Simulation summary

Ga-doped Ge with a doping level of 10^20.33 cm⁻³ and a growth temperature of 900 °C was studied in VASP (PBEsol with hybrid band edges) (remark: in holes, at the solubility limit), where its log10 doping limit (cm⁻³) equals 20.67. Within an optimally tuned hybrid (PBE-based, with a spin-orbit correction), TlCl (Pm-3m) is found to have a calculated energy difference ΔEg between the smallest direct and fundamental band gaps using the optimally tuned (OT) hybrid of 0.34 eV. GdPdAl (P6̄2m, hexagonal) was studied in r2SCAN meta-GGA, where its magnetization M equals 2.5 Bohr magnetons per atom. Within our DFT code (PBEsol), Si: the Si(001) surface with 1 B and 3 Ge added, and 1 Si removed, structure 6c5312 is found to have an E − E_initial of -0.24 eV. VCuGa₂ (P4/mmm, tetragonal) was studied in r2SCAN meta-GGA, where its cell volume per atom equals 13 Å³ per atom. Li₂WO₄ (I4̄2d, tetragonal) was studied in HSE06 hybrid DFT, where its calculated energy band gap equals 6.5 eV. Experimentally, Li2WO4 (R-3) has an optical gap of 4.1 eV (direct allowed Tauc fit, UV-Vis Kubelka-Munk Tauc plot). Within r2SCAN+rVV10, a (110) slab of Hf₂CuSb₃ (P4̄m2, tetragonal) (alternative slab cut) is found to have a γ_surf of 1.2 J/m^2. A (301) slab of Y₂MgNi₂ (P4/mbm, tetragonal) (spin-unpolarized) was studied in r2SCAN meta-GGA, where its vacuum work function equals 3.2 eV. Within VASP (PBEsol), 350 °C-annealed GaSb with an AlSb content of 40% and zinc doping of 10^18.9 cm⁻³ (growth conditions: 440 °C, anion share 0.5, 10^−3 bar hydrogen) is found to have a decimal logarithm of the hole number density per cubic centimetre of 18.90, a log₁₀ of the concentration of compensating charges in cm⁻³ of 12.09, a log10 of the solid solubility limit in atoms/cm³ of 20.36 and a supersaturation expressed as a chemical potential difference of -0.438 eV. Within VASP (PBEsol with hybrid band edges), SnS, doped with 10^18.6 cm⁻³ Na, grown at 350 °C with anion share 1 (remark: in holes, at the solubility limit) is found to have a log10 doping limit (cm⁻³) of 19.86. YPtP (P-6m2) was studied in r2SCAN meta-GGA, where its cell volume per atom equals 19 Å³ per atom. Within r2SCAN meta-GGA, CaIr₃B₂ (P6/mmm, hexagonal) is found to have a calculated energy band gap of 0.0 eV. Within VASP (PBEsol, Makov-Payne), La–VO pair (threefold O site) in ZrO₂ at Δμ(O) = −4 eV is found to have a thermal trap depth of the first electron of 0.929 eV, a vertical trap depth of the first electron of 1.72 eV, an effective correlation energy U of 0.729 eV and an Eb of 0.840 eV. Zn₂SiSb₂I₂ (P4̄m2, tetragonal) was studied in r2SCAN+D4, where its mass density equals 4.94 g/cm³. ScAu₂Ga (Fm3̄m, cubic) was studied in r2SCAN meta-GGA, where its ΔEf equals -0.6 eV/atom. Within r2SCAN meta-GGA, Zr₃Ga₅ (Cmcm, orthorhombic) is found to have a cell volume per atom of 18 Å³ per atom.